Simulation summary

Within DFT (r2SCAN), a (1 1 2)-oriented MoPRu surface (Pnma, No. 62) is found to have a work function of 4.48 eV.

a (1 3 0)-oriented Ba5Pd3 surface (C2/m, No. 12) was studied in DFT (r2SCAN), where its work function equals 2.23 eV.

The (10-10) surface of VCrGeC (P-3m1) (no spin) was studied in DFT (r2SCAN), where its work function equals 4.21 eV.

Within DFT (r2SCAN), the (010) surface of Y6Co2In (Immm) is found to have a work function of 2.75 eV.

a (2 1 0)-oriented BSc3Tl surface (Pm-3m, No. 221) was studied in DFT (PBEsol), where its work function equals 3.24 eV.

a (01-15)-oriented Al4Ir3 surface (R-3m, No. 166) was studied in DFT (r2SCAN), where its work function equals 4.76 eV.

a (1 1 0)-oriented PtSc2Si surface (Amm2, No. 38) was studied in DFT (r2SCAN), where its work function equals 4.04 eV.

Within r2SCAN+rVV10, a (0 1 0)-oriented PtSeY2 surface (Cmcm, No. 63) is found to have a work function of 3.10 eV.

Within DFT (PBEsol), a (1 1 3)-oriented AsInPd5 surface (P4/mmm, No. 123) is found to have a work function of 4.84 eV.

Within DFT (r2SCAN), a (0 0 1)-oriented GaS3Zr3 surface (P21/m, No. 11) is found to have a work function of 4.41 eV.

a (1 1 0)-oriented Cu3Zr4 surface (I4/mmm, No. 139) was studied in DFT (r2SCAN), where its work function equals 3.72 eV.

a (0 0 1)-oriented Si6TcTi2 surface (C222, No. 21) was studied in DFT (r2SCAN), where its work function equals 3.60 eV.

The (12-38) surface of Zr3Ru4In (R-3m) was studied in DFT (r2SCAN), where its work function equals 3.70 eV.

a (1 1 2)-oriented Ga2Mn5Si surface (I4/mmm, No. 139) was studied in DFT (r2SCAN), where its work function equals 4.23 eV.

Within DFT (r2SCAN), a (1 1 1)-oriented Ir2NbTi surface (P4/mmm, No. 123) is found to have a work function of 4.30 eV.

a (1 1 0)-oriented Ca2N2Sn surface (P42/mbc, No. 135) was studied in DFT (r2SCAN), where its work function equals 3.51 eV.